Calculated properties

crystal & case & theory & remark & total electron ionization cross section at 10 eV [Å²] & total electron ionization cross section at 12 eV [Å²] & total electron ionization cross section at 15 eV [Å²] & total electron ionization cross section at 20 eV [Å²] & total electron ionization cross section at 30 eV [Å²] & total electron ionization cross section at 50 eV [Å²] \\
\hline
gaseous InHEt2 & name: diethylhydridoindium & binary-encounter-Bethe (BEB) theory on G0W0 levels//ωB97X-D3(BJ) & not checked against measurements & 0.281 & 0.970 & 2.89 & 6.88 & 12.4 & 16.8 \\
gaseous MgPhCl & name: chloro(phenyl)magnesium & binary-encounter-Bethe (BEB) theory on G0W0 levels//ωB97X-D3(BJ) & not checked against measurements & 0.322 & 1.44 & 4.27 & 9.00 & 15.3 & 20.0 \\